Computed values

optB88-vdW predicts that a neutral gallium-site vacancy (VGa) (site 3 of 3) in monoclinic Ga3Al3P4As2 in Cm (calculated in a cell of 36 atoms) (remark: doubtful) has a net magnetic moment of the simulation cell (spin only) of 1.072 Bohr magnetons.

DFT-PBEsol gives HfZrIr2Sb2 in P-42m a mean atomic volume of 21.2 Å³/atom.

r2SCAN+SOC predicts that an iodine-on-tellurium substitution (ITe) in monoclinic Sc4CuTe in P21/m (1 in every 4 substituted) (remark: doubtful: it includes the strain energy of another functional's geometry) has a ΔE_sub of 1.31 eV.

HSEsol gives trigonal HfTiN(11-20) in P3m1 (9.3 Å thick layer) a DOS near EF (about ±0.2 eV) of 0.450 states/eV per atom.

HSE03 predicts that a sheet of TiMo4S8Se2 in Cm (2 layers) has a DOS near EF (about ±0.2 eV) of 0.244 states/eV per atom.

hybrid DFT (HSE06) gives an iron-on-manganese substitution (FeMn) (site 1 of 3) in rhombohedral MnGa in R-3m (1 in every 13 substituted) a DOS near EF (about ±0.4 eV) of 0.407 states/eV per atom, a spin polarization near the Fermi level of -46.66 %, a net magnetic moment of the simulation cell (spin only) of 44.55 Bohr magnetons and a largest atomic spin magnetic moment of 3.796 Bohr magnetons.

DFT (LDA) predicts that a two-dimensional structure of 12H-cadmium(II) iodide in P-3m1 (number of layers: 1) has an ionization potential of 6.15 eV.

r2SCAN+rVV10 predicts that rocksalt yttrium monoselenide in Fm-3m has a DOS near EF (about ±0.2 eV) of 0.491 states/eV per atom and a Fermi-surface average of vF of 8.568 10⁵ m/s.

SCAN predicts that monoclinic CaAs2 in P21/m (remark: doubtful: it includes the strain energy of another functional's geometry) has a ΔHf of -0.84 eV per atom.

SOGGA predicts that beta-RbCrCl3(100) (12.0 Å thick layer) (remark: not the ground state) has a net magnetization of 0.80 μB/atom.

vdW-DF3-opt2 predicts that monoclinic ordered PbSe0.75Te0.25(100) in P21/m (10.1 Å thick layer) (remark: doubtful: it includes the strain energy of another functional's geometry) has a specific surface energy of 0.48 J/m2.

DFT (r2SCAN) predicts that a neutral Sn vacancy (site 1 of 3) in BaSn5Te6 in C2/m (36-atom cell, from the pure elements) (remark: doubtful) has a formation energy E_f of 0.86 eV.

hybrid DFT (HSE06) gives a slab model of the (100) surface of iron sesquioxide (Fe2O3) (ca. 10 Å thick, outermost iron exchanged for aluminum) (remark: doubtful) a calculated band-gap energy of 2.50 eV.

PET-MAD-S 1.6 (machine-learned potential) predicts that tetragonal Mg2NbPd3(110) in P4/mmm (10.3 Å thick layer) has a specific surface energy of 1.57 J/m2.

DFT-PBEsol predicts that Si substituting for Ga (5-fold site) in La2Cu4Ga3Sn in C222 (1 in 9) has a ΔE_sub of -0.62 eV.

MACE-MPA-0 (machine-learned potential) predicts that hexagonal SrAg4Zn in P-6m2 has a bulk modulus of 52 GPa.

DFT-PBEsol gives ZrNb2C2 in Immm a DOS near EF (about ±0.2 eV) of 0.314 states/eV per atom, a Voigt–Reuss–Hill shear modulus of 135.3 GPa, a Hill-averaged Young's modulus of 333.6 GPa, a Poisson's ratio (Voigt–Reuss–Hill average) of 0.233, a polycrystalline longitudinal sound velocity of 7.334 km s⁻¹ and a polycrystalline shear wave velocity of 4.326 km s⁻¹.

OFR2 predicts that a carbon-on-oxygen substitution (CO) in cubic Sc3SnO in Pm-3m (1 in every 8 substituted) has a DOS near EF (about ±0.4 eV) of 0.909 states/eV per atom.

SevenNet-l3i5 (machine-learned potential) gives N substituting for P in Ga4PAsSb2 in I-4 (1 in 4) a ΔE_sub of 1.73 eV.

PBE0-1/3 gives neutral arsenic on the gallium site (AsGa) in orthorhombic ordered In0.5Ga0.5As in Pmc21 (calculated in a cell of 32 atoms) a calculated largest energy gap near the Fermi level of 1.291 eV and a calculated gap between the highest occupied and lowest unoccupied levels of 1.291 eV. In experiments on In0.5Ga0.5As (alloy), the band gap is 0.8 eV (polycrystal, 100 K, direct, n = 5e16 to 2.5e18 cm-3, photoconductivity).

DFT (r2SCAN) predicts that orthorhombic TiTaCo5Pt in Pmm2 has a lattice parameter a of 3.606 Å, a b-axis length of 3.658 Å and a c-axis lattice parameter of 7.311 Å.

DFT-PBEsol gives orthorhombic YPdGe2(001) in Cmcm (4.3 Å thick layer) a workfunction of 4.35 eV.

DFT (r2SCAN) predicts that monoclinic ordered AlP0.8Sb0.2(010) in Cm (5.9 Å thick layer) has an EA of 5.02 eV.

hybrid DFT (HSE06) predicts that orthorhombic MgZn2CdO4 in Pmmm has a calculated band-gap energy of 2.26 eV.

HSE12s+SOC gives rhombohedral HgBiAs(11-20) in R3m (6.0 Å thick layer) a calculated band-gap energy of 0.36 eV.

DFT (r2SCAN) gives a magnesium-on-indium substitution (MgIn) in cubic Cu2In in Fd-3m (1 in every 8 substituted) (remark: doubtful) a ΔE_sub of -0.42 eV.

optB88-vdW gives a copper-on-mercury substitution (CuHg) in tetragonal HgAt2 in P42/nmc (1 in every 8 substituted) (remark: doubtful: it includes the strain energy of another functional's geometry) a ΔE_sub of 0.74 eV.

DFT (r2SCAN) predicts that corundum-type titanium sesquioxide(11-20) (5.0 Å thick layer) has a workfunction of 3.59 eV. Experimentally, Ti2O3 (R-3c) has a work function of 3.9 eV (single crystal, (10-12) face, UHV cleaved).

HSE12s gives Ni2CuSn4 in R-3m a DOS near EF (about ±0.2 eV) of 0.267 states/eV per atom.

DFT (r2SCAN) gives a lithium-on-aluminum substitution (LiAl) in scandium aluminate perovskite (1 in every 8 substituted) a net magnetic moment of the simulation cell (spin only) of 1.921 Bohr magnetons and a largest atomic spin magnetic moment of 0.257 Bohr magnetons.

WC gives TiV2MoO6 in R3 (remark: doubtful) a largest atomic spin magnetic moment of 1.638 Bohr magnetons.

HISS+SOC predicts that neutral silicon on the molybdenum site (SiMo) in trigonal W2MoSiC4 in P3m1 (calculated in a cell of 32 atoms) has a DOS near EF (about ±0.4 eV) of 0.346 states/eV per atom.